When the N_O–Ti_In complex in bixbyite In2O3 [Ia-3] (charge +3, spin 1/2, on the In site with 6 O at a mean 2.19 Å, about C1 symmetry, nucleus: In with 5 O at 2.12 to 2.17 Å and 1 N at 2.52 Å, 2.52 Å from the atom with the most spin) is calculated with r2SCAN on HSE06 geometries (remark: the isotropic part lacks core polarization), the ¹¹⁵In isotropic hyperfine constant is -30.9 MHz and the ¹¹⁵In dipolar hyperfine coupling T (A∥ = A_iso + 2T) is 6.90 MHz.
When the Cd_In–Cd_In complex in InP (charge -1, spin 1/2, about C2v symmetry, nucleus: In with 4 P at 2.55 to 2.57 Å, 6.4 Å from the atom with the most spin, mean of 2 alike) is calculated with r2SCAN on HSE06 geometries (remark: probably depends on the cell's size; rough, as it's sensitive to the k-mesh; the isotropic part lacks core polarization; in a test radical the isotropic part was over 25% off the all-electron value), the ¹¹⁵In isotropic hyperfine constant is -27.8 MHz and the ¹¹⁵In dipolar hyperfine coupling T (A∥ = A_iso + 2T) is 5.02 MHz.